| Crystal | Method | Remark | Result |
|---|---|---|---|
| non-crystalline Ge18Se82 | r2SCAN+rVV10 | a learned potential made the glass | density 4.201 g cm⁻³; elastic modulus 13.5 GPa; mean coordination number 2.36; mean bond length 2.373 angstrom; energy of formation ΔEf -0.0747 eV atom⁻¹ |
| non-crystalline (SiO2)0.613(Al2O3)0.156(TiO2)0.231 | r2SCAN with HSE06's shift | a learned potential made the glass | theoretical band gap energy by the Tauc method 4.69 eV; n(633 nm) 1.649 |